Simulation summary

HfPdNi [I4mm]
functional: hybrid DFT (HSE06)
DOS near E_F (about ±0.2 eV): 0.497 states/eV per atom
average electron speed at the Fermi level: 4.793 10⁵ m/s